First-principles data

PBEsol+DMFT gives TaCr6Ge6 (tantalum chromium germanide) (P6/mmm) a largest lasting magnetic moment of any d shell in the paramagnetic regime of 0.436 μ_B, a max. instantaneous d moment of 1.972 μ_B and a quasiparticle mass enhancement of 1.397.
HISS gives Ca2Sn4Se3S3 (P2/m) a calculated lowest direct bandgap of 0.924 eV and a directionally averaged hole effective mass (harmonic mean) of 0.198 m_e.
r2SCAN gives Nb2MoReS8 (niobium molybdenum rhenium sulfide) (P3m1) a calculated electronic band gap of 0.0 eV.
r2SCAN+D3(BJ) gives C16H14IN3S2 (P1) a formation energy from the elements of 0.0 eV per atom.